Calculated properties

wurtzite GaN (P63mc), S on N's site next to a vacancy of Ga, net spin 3 μB at charge +1 and 2 μB at charge 0, in a metastable form at charge 0 by HSE06 + one-dimensional multiphonon theory (remark: the spin is unsure; the carrier changes its orbital on the way; such values missed their lab check badly, and real capture can be far faster) -> σ$_p$ (direct multiphonon, 300 K, q = 0) 2e-16 cm², σ$_p$ (direct multiphonon, 150 K, q = 0) 1.3e-16 cm², σ$_p$ (direct multiphonon, 450 K, q = 0) 3.4e-16 cm², C$_p$ (300 K, direct multiphonon capture, defect charge q = 0 before capture) 2e-09 cm³/s, activation energy of the hole capture cross section near 300 K for charge state 0 0.03 eV
monoclinic HfO$_2$ (P2$_1$/c), W–H defect pair ($\mathrm{W_{Hf}}$–$\mathrm{H_{i}}$), spin-polarized, total moment 2 μB at charge state -1 and 1 μB at charge state -2, not the lowest-energy structure but a metastable one at charge state -2 by HSE06 + one-dimensional multiphonon theory (remark: from an extrapolated curve; such values missed their lab check badly, and real capture can be far faster) -> σ$_n$ (direct multiphonon, 300 K, q = -1) 1.7e-20 cm², σ$_n$ (direct multiphonon, 150 K, q = -1) 3e-23 cm², σ$_n$ (direct multiphonon, 450 K, q = -1) 2.3e-19 cm², C$_n$ (300 K, direct multiphonon capture, defect charge q = -1 before capture) 1.5e-13 cm³/s, activation energy of the electron capture cross-section near 300 K, charge state -1 0.19 eV